DFT results

Cs2Li2SiO4 (space group P-1); r²SCAN; mean Bader charge (Cs): 0.83 e; mean Bader charge (Li): 0.89 e; mean Bader charge (Si): 3.28 e; mean Bader charge (O): -1.68 e
Zr3IrS (space group Cmcm); r²SCAN; mean Bader charge (Zr): 1.45 e; mean Bader charge (Ir): -2.64 e; mean Bader charge (S): -1.69 e
AgCd2GaSe4 (space group Cm); r²SCAN+rVV10; mean Bader charge (Ag): 0.33 e; mean Bader charge (Cd): 0.80 e; mean Bader charge (Ga): 1.09 e; mean Bader charge (Se): -0.75 e
Ba2MnPd3Sb4 (space group P-4m2); r²SCAN+rVV10; mean Bader charge (Ba): 1.28 e; mean Bader charge (Mn): 0.64 e; mean Bader charge (Pd): -0.65 e; mean Bader charge (Sb): -0.31 e
Tl2CoMnCl6 (space group P-1); r²SCAN+U; mean Bader charge (Tl): 0.80 e; mean Bader charge (Co): 1.29 e; mean Bader charge (Mn): 1.48 e; mean Bader charge (Cl): -0.73 e
Mg2Ag3Sn (space group P2/m); r²SCAN; mean Bader charge (Mg): 1.57 e; mean Bader charge (Ag): -0.99 e; mean Bader charge (Sn): -0.15 e
NiPtGa4 (space group P4/mmm); r²SCAN; mean Bader charge (Ni): -0.69 e; mean Bader charge (Pt): -1.31 e; mean Bader charge (Ga): 0.50 e
Zr2TeSe2 (space group C2/c); r²SCAN; mean Bader charge (Zr): 1.75 e; mean Bader charge (Te): -1.03 e; mean Bader charge (Se): -1.24 e
K2Re3S6 (space group C2/c); r²SCAN; mean Bader charge (K): 0.83 e; mean Bader charge (Re): 1.00 e; mean Bader charge (S): -0.78 e
Sn2O(C4O4)·H2O (space group C2/m); r²SCAN+rVV10; mean Bader charge (Sn): 1.47 e; mean Bader charge (H): 0.64 e; mean Bader charge (C): 0.87 e; mean Bader charge (O): -1.29 e
V4O3F9 (space group P1); r²SCAN+U; mean Bader charge (V): 2.28 e; mean Bader charge (O): -0.89 e; mean Bader charge (F): -0.71 e
LaIn (space group P4/mmm); r²SCAN; mean Bader charge (La): 1.15 e; mean Bader charge (In): -1.15 e
ordered Au3Ga0.5Al0.5 (space group I4/mmm); r²SCAN; mean Bader charge (Au): -0.42 e; mean Bader charge (Ga): 0.73 e; mean Bader charge (Al): 1.80 e
Na3PaU2Te6 (space group C2/m); r²SCAN+rVV10; mean Bader charge (Na): 0.85 e; mean Bader charge (Pa): 1.79 e; mean Bader charge (U): 1.63 e; mean Bader charge (Te): -1.27 e
Ca4MgPd3 (space group I4/mcm); r²SCAN; mean Bader charge (Ca): 1.28 e; mean Bader charge (Mg): 1.33 e; mean Bader charge (Pd): -2.16 e
Ta6Mo5Pt (space group Immm); r²SCAN; mean Bader charge (Ta): 0.75 e; mean Bader charge (Mo): -0.53 e; mean Bader charge (Pt): -1.84 e
Ba2InMoO6 (space group I4/mmm); r²SCAN+U; mean Bader charge (Ba): 1.59 e; mean Bader charge (In): 1.99 e; mean Bader charge (Mo): 2.64 e; mean Bader charge (O): -1.30 e
K2BaPuO6 (space group P2_1/c); r²SCAN; mean Bader charge (K): 0.86 e; mean Bader charge (Ba): 1.63 e; mean Bader charge (Pu): 2.81 e; mean Bader charge (O): -1.03 e
La3RhPd2Sn3 (space group P-62m); r²SCAN; mean Bader charge (La): 1.45 e; mean Bader charge (Rh): -1.06 e; mean Bader charge (Pd): -1.20 e; mean Bader charge (Sn): -0.30 e
La2HfPd9 (space group P4/mmm); r²SCAN; mean Bader charge (La): 1.45 e; mean Bader charge (Hf): 1.84 e; mean Bader charge (Pd): -0.53 e
Pt2HfIn (space group P63/mmc); r²SCAN; mean Bader charge (Pt): -1.31 e; mean Bader charge (Hf): 1.93 e; mean Bader charge (In): 0.69 e
Y2Mg3Au9 (space group C222); r²SCAN; mean Bader charge (Y): 1.88 e; mean Bader charge (Mg): 1.60 e; mean Bader charge (Au): -0.95 e
La2AgBi (space group P4/mmm); r²SCAN+rVV10; mean Bader charge (La): 1.23 e; mean Bader charge (Ag): -1.03 e; mean Bader charge (Bi): -1.43 e
YIrSn (space group Pnma); r²SCAN; mean Bader charge (Y): 1.72 e; mean Bader charge (Ir): -1.85 e; mean Bader charge (Sn): 0.13 e
Ca2AgTaO6 (space group P21/m); r²SCAN; mean Bader charge (Ag): 1.17 e; mean Bader charge (Ca): 1.61 e; mean Bader charge (Ta): 2.99 e; mean Bader charge (O): -1.23 e
Mg2SnVO6 (space group P1); r²SCAN+U; mean Bader charge (Mg): 1.76 e; mean Bader charge (Sn): 2.54 e; mean Bader charge (V): 2.24 e; mean Bader charge (O): -1.38 e
Y5As2O10Cl (space group C2/m); r²SCAN; mean Bader charge (Y): 2.25 e; mean Bader charge (As): 1.73 e; mean Bader charge (O): -1.39 e; mean Bader charge (Cl): -0.81 e
PdSBr2 (space group P-1); r²SCAN+rVV10; mean Bader charge (Pd): 0.44 e; mean Bader charge (S): -0.05 e; mean Bader charge (Br): -0.20 e
V5Mo4Fe (space group P4/mmm); r²SCAN; mean Bader charge (V): 0.67 e; mean Bader charge (Mo): -0.65 e; mean Bader charge (Fe): -0.74 e
HfZrZn2Ga2 (space group P-3m1); r²SCAN; mean Bader charge (Hf): 1.32 e; mean Bader charge (Zr): 1.34 e; mean Bader charge (Zn): -0.52 e; mean Bader charge (Ga): -0.81 e
FrCmTe2 (space group R-3m); r²SCAN+rVV10; mean Bader charge (Fr): 0.76 e; mean Bader charge (Cm): 1.67 e; mean Bader charge (Te): -1.22 e
MgAl2Cl8 (space group C2/c); r²SCAN+rVV10; mean Bader charge (Mg): 1.74 e; mean Bader charge (Al): 2.46 e; mean Bader charge (Cl): -0.83 e